(0 1 0)-oriented orthorhombic Zn2MgO3 surface (Imm2, #44), slab thickness = 9.8 Å by SevenNet-l3i5+D3(BJ) (machine-learned potential) → surface energy per unit area 1.21 J/m²
(11-20)-oriented rhombohedral Al2PAs surface (R3m, #160), slab thickness = 3.9 Å by revPBE (remark: doubtful: it includes the strain energy of another functional's geometry) → surface energy per unit area 0.54 J/m²
(1 0 0)-oriented monoclinic Nb2CN surface (C2/m, #12), slab thickness = 13.4 Å by GGA-PBE → surface energy per unit area 1.33 J/m²
MgCdZn2O4 (P3m1), (11-20) surface, 6.6 Å film by PBE+D3 (remark: doubtful: it includes the strain energy of another functional's geometry) → surface energy per unit area 1.32 J/m²
Li (Fm-3m), (001) surface, 12.9 Å film by GGA-PBEsol → surface energy per unit area 0.51 J/m²
rammelsbergite (NiAs2) (Pnnm), (010) surface, 11.5 Å film by GGA-PBE (remark: doubtful: it includes the strain energy of another functional's geometry) → surface energy per unit area 0.91 J/m²
(11-20)-oriented rhombohedral AuSbTe2 surface (R3m, #160), slab thickness = 4.1 Å by RPBE (remark: doubtful: it includes the strain energy of another functional's geometry) → surface energy per unit area 0.10 J/m²
rock-salt AlAs (Fm-3m), (001) surface, 10.5 Å film by PET-OMAD-S (machine-learned potential) → surface energy per unit area 0.44 J/m²
(1 0 0)-oriented monoclinic Al3Ga2InSb6 surface (C2, #5), slab thickness = 20.0 Å by DFT-LDA (remark: doubtful: it includes the strain energy of another functional's geometry) → surface energy per unit area 0.71 J/m²
(1 0 0)-oriented orthorhombic Al4GaSb5 surface (Imm2, #44), slab thickness = 8.7 Å by LAK (remark: doubtful: it includes the strain energy of another functional's geometry) → surface energy per unit area 0.65 J/m²
(0 0 1)-oriented orthorhombic Bi2Ca surface (Cmcm, #63), slab thickness = 11.3 Å by PBEsol+D3(BJ) (remark: doubtful: it includes the strain energy of another functional's geometry) → surface energy per unit area 1.03 J/m²
(11-20)-oriented trigonal Zn2CdS2Se surface (P3m1, #156), slab thickness = 3.9 Å by PET-OMat-S+D3(BJ) (machine-learned potential) → surface energy per unit area 0.42 J/m²
(10-10)-oriented 2H-GaSb surface, slab thickness = 11.4 Å by GGA-PBEsol (remark: doubtful: it includes the strain energy of another functional's geometry) → surface energy per unit area 0.48 J/m²
(0 0 1)-oriented C49 TiSi2 surface (Cmcm, #63), slab thickness = 8.9 Å by GGA-PBEsol → surface energy per unit area 1.91 J/m²
(1 1 1)-oriented Mo surface, slab thickness = 10.0 Å by GGA-PBE → surface energy per unit area 3.00 J/m²; vs measured: Mo (Im-3m): mean surface energy 2.6 J/m²
(0 0 1)-oriented monoclinic Al2Ge2O7 surface (C2/c, #15), slab thickness = 4.6 Å by rigid-ion Morse (force field) → surface energy per unit area 2.07 J/m²
(11-20)-oriented wurtzite GaP surface, slab thickness = 9.7 Å by GGA-PBEsol → surface energy per unit area 0.77 J/m²; vs measured: GaP (F-43m): surface energy 2 J/m² (single crystal, (111) face, indentation bend fracture)
(1 0 0)-oriented monoclinic BaSeS3 surface (P2_1/m, #11), slab thickness = 16.3 Å by SevenNet-l3i5 (machine-learned potential) → surface energy per unit area 0.19 J/m²
(1 0 0)-oriented beta-Ga2O3 surface (C2/m, #12), slab thickness = 17.9 Å by PW91 (remark: doubtful: it includes the strain energy of another functional's geometry) → surface energy per unit area 0.52 J/m²
(10-10)-oriented trigonal GaAl5As6 surface (P31m, #157), slab thickness = 6.1 Å by r²SCAN+D3(BJ)-ATM (remark: doubtful: it includes the strain energy of another functional's geometry) → surface energy per unit area 0.94 J/m²
(1 1 0)-oriented zinc-blende BeTe surface, slab thickness = 17.8 Å by GGA-PBEsol → surface energy per unit area 0.53 J/m²
(0 0 1)-oriented B1 HfN surface, slab thickness = 9.0 Å by PET-OMAD-S (machine-learned potential) → surface energy per unit area 1.42 J/m²
(1 1 0)-oriented tetragonal Al2NiMn surface (P4/mmm, #123), slab thickness = 3.9 Å by PET-OMat-S (machine-learned potential) → surface energy per unit area 1.70 J/m²
(0 1 0)-oriented orthorhombic WSiC2 surface (Pmn2_1, #31), slab thickness = 6.6 Å by r²SCAN (remark: doubtful: it includes the strain energy of another functional's geometry) → surface energy per unit area 2.93 J/m²